Silicon at the aluminum position (next to 6 Al, 2 Cu, 2 Ti and 2 W) in Al8 Cu1 Ti2 W1 (space group Amm2) (sublattice concentration 1/24) was studied in r²SCAN+SOC (remark: doubtful: it includes the strain energy of another functional's geometry), where its substitution energy equals 0.33 eV.
Cu1 Ni1 Te1(001) surface (space group P4/nmm) (5.8 Å thick) was studied in HSE06, where its calculated band gap equals 0.00 eV.